| Compound | Symmetry | Method | Result |
|---|---|---|---|
| Ag3In8Ga | Pm-3m | r2SCAN | free-carrier plasma energy without interband screening 6.36 eV; lowest-energy plasmon 10.65 eV; LSPR quality factor −ε′/ε″ (λ = 633 nm) 1.5; opaque-surface solar absorptance α_sol 18 %; visible light transmission (VLT) through a 10 nm film 18 %; average interband ε₂ between 800 and 2500 nm 59 |
| Co2Ge | P4/nmm | r2SCAN | free-carrier plasma energy without interband screening 4.49 eV; lowest principal unscreened plasma frequency 3.82 eV; lowest-energy plasmon 18.49 eV; LSPR quality factor −ε′/ε″ (λ = 633 nm) 0.33; opaque-surface solar absorptance α_sol 38 %; visible light transmission (VLT) through a 10 nm film 25 % |
| Sc4COS2 | P2/m | r2SCAN | free-carrier plasma energy without interband screening 3.82 eV; lowest principal unscreened plasma frequency 3.36 eV; lowest-energy plasmon 18.17 eV; opaque-surface solar absorptance α_sol 58 %; visible light transmission (VLT) through a 10 nm film 66 %; width of the energy range where the principal components of Re ε differ in sign 0.00 eV |
| CaPd4Zn8 | I4/mmm | r2SCAN | free-carrier plasma energy without interband screening 6.36 eV; lowest principal unscreened plasma frequency 4.36 eV; lowest-energy plasmon 11.00 eV; LSPR quality factor −ε′/ε″ (λ = 633 nm) 1.4; opaque-surface solar absorptance α_sol 26 %; visible light transmission (VLT) through a 10 nm film 41 % |
| BaPt3AuGa | P-6m2 | r2SCAN | free-carrier plasma energy without interband screening 4.50 eV; lowest principal unscreened plasma frequency 3.13 eV; lowest-energy plasmon 11.61 eV; LSPR quality factor −ε′/ε″ (λ = 633 nm) 0.23; opaque-surface solar absorptance α_sol 41 %; visible light transmission (VLT) through a 10 nm film 27 % |
| Pd15ZnBi4 | P4/mmm | r2SCAN | free-carrier plasma energy without interband screening 2.81 eV; lowest principal unscreened plasma frequency 2.16 eV; LSPR quality factor −ε′/ε″ (λ = 633 nm) 0.16; opaque-surface solar absorptance α_sol 37 %; visible light transmission (VLT) through a 10 nm film 14 %; width of the energy range where the principal components of Re ε differ in sign 0.00 eV |
| Mg2Pd8Bi | Immm | r2SCAN | free-carrier plasma energy without interband screening 4.30 eV; lowest principal unscreened plasma frequency 3.83 eV; LSPR quality factor −ε′/ε″ (λ = 633 nm) 0.46; opaque-surface solar absorptance α_sol 36 %; visible light transmission (VLT) through a 10 nm film 29 %; width of the energy range where the principal components of Re ε differ in sign 0.00 eV |
| VB3 | R-3m | r2SCAN | free-carrier plasma energy without interband screening 2.51 eV; lowest principal unscreened plasma frequency 2.37 eV; LSPR quality factor −ε′/ε″ (λ = 633 nm) 0.26; opaque-surface solar absorptance α_sol 44 %; visible light transmission (VLT) through a 10 nm film 32 %; width of the energy range where the principal components of Re ε differ in sign 0.00 eV |
| La6CoNiAg2 | R-3 | r2SCAN | free-carrier plasma energy without interband screening 2.52 eV; lowest principal unscreened plasma frequency 2.23 eV; lowest-energy plasmon 10.44 eV; LSPR quality factor −ε′/ε″ (λ = 633 nm) 0.42; opaque-surface solar absorptance α_sol 39 %; visible light transmission (VLT) through a 10 nm film 32 % |
| Pr3Sn | Pm-3m | r2SCAN | free-carrier plasma energy without interband screening 4.20 eV; lowest-energy plasmon 12.60 eV; LSPR quality factor −ε′/ε″ (λ = 633 nm) 0.51; opaque-surface solar absorptance α_sol 37 %; visible light transmission (VLT) through a 10 nm film 30 %; average interband ε₂ between 800 and 2500 nm 41 |
| CaMg3Ga2 | C2/m | r2SCAN | free-carrier plasma energy without interband screening 3.94 eV; lowest principal unscreened plasma frequency 3.25 eV; lowest-energy plasmon 12.09 eV; LSPR quality factor −ε′/ε″ (λ = 633 nm) 0.27; opaque-surface solar absorptance α_sol 37 %; visible light transmission (VLT) through a 10 nm film 20 % |
| Y2ScAs2 | P4/mbm | r2SCAN | free-carrier plasma energy without interband screening 2.19 eV; lowest-energy plasmon 16.29 eV; opaque-surface solar absorptance α_sol 59 %; visible light transmission (VLT) through a 10 nm film 35 %; width of the energy range where the principal components of Re ε differ in sign 0.00 eV; average interband ε₂ between 800 and 2500 nm 13 |
| BaCu3Ga2 | C2/m | r2SCAN | free-carrier plasma energy without interband screening 4.00 eV; lowest principal unscreened plasma frequency 2.37 eV; lowest-energy plasmon 11.02 eV; LSPR quality factor −ε′/ε″ (λ = 633 nm) 0.39; opaque-surface solar absorptance α_sol 36 %; visible light transmission (VLT) through a 10 nm film 34 % |
| LaY3Ag4 | P4/mmm | r2SCAN | free-carrier plasma energy without interband screening 4.44 eV; lowest principal unscreened plasma frequency 4.39 eV; lowest-energy plasmon 11.30 eV; LSPR quality factor −ε′/ε″ (λ = 633 nm) 0.50; opaque-surface solar absorptance α_sol 40 %; visible light transmission (VLT) through a 10 nm film 49 % |
| RaAgO2 | P4/mmm | r2SCAN | free-carrier plasma energy without interband screening 4.12 eV; lowest principal unscreened plasma frequency 0.29 eV; lowest-energy plasmon 2.32 eV; onset of interband transitions 1.01 eV; extent of the optically clear region above the plasmon energy 0.00 eV; opaque-surface solar absorptance α_sol 56 % |
| ordered Sr0.2Ca0.8Mg | P4/mmm | r2SCAN | free-carrier plasma energy without interband screening 5.26 eV; lowest principal unscreened plasma frequency 5.06 eV; lowest-energy plasmon 9.60 eV; LSPR quality factor −ε′/ε″ (λ = 633 nm) 0.58; opaque-surface solar absorptance α_sol 31 %; visible light transmission (VLT) through a 10 nm film 40 % |